Computed values

EAM (force field) gives CoAg (space group No. 221) a volume of 14.2 Å³ per atom. PBE gives Sc4In3N7 (space group No. 12) (under uniaxial strain of +2% in the [010] direction) a static dielectric constant of 60.4. SevenNet-l3i5 (machine-learned potential) gives VNiSi (space group No. 216) a shear modulus (Hill average) of 50.53 GPa, a Young's modulus (Hill average) of 142.5 GPa, an elastic constant C11 of 318.3 GPa, an elastic constant C12 of 239.0 GPa and an elastic constant C44 of 59.43 GPa. PBEsol gives Cd2Sn2S3Se (space group No. 8) (at 6 GPa) a longest distance from Cd to its first shell of neighbours of 2.746 Å and a change in volume of -7.540 %.